Computed values

We ran GGA-PBEsol on a rutile cell of 16 TiO2 formula units in which 1 Ga and 1 Sb occupy Ti sites (minimum-energy configuration among those tried, full stress relaxation, space group 42, ideal-rutile a ≤ b) (remark: the same calculation in r2SCAN+rVV10 missed its lab check; the cell is polar, so this may be a frozen ferroelectric's response; its symmetry isn't settled; undoped rutile TiO2 comes out much too soft) and found that its frequency of the a-polarised soft phonon is 16 cm^-1, its soft-mode frequency along the b axis is 16 cm^-1, its polar soft-mode frequency ω_SM along c is 32 cm^-1, its Δε_soft/ε_ion along a is 0.72, its Δε_soft/ε_ion along b is 0.72 and its fraction of the c-axis ionic permittivity due to the soft mode is 0.86.
We ran HSE06 on r2SCAN+rVV10 geometries on P21/c HfO2 with 12.5% of the cations replaced by Ho, charge-balanced by O vacancies at 3.12% site concentration (0 GPa, Hf28Ho4O62 quasirandom supercell, single configuration) (remark: not checked against measurements) and found that its energy above the polar orthorhombic phase (Pca2_1) is -43.1 meV per formula unit.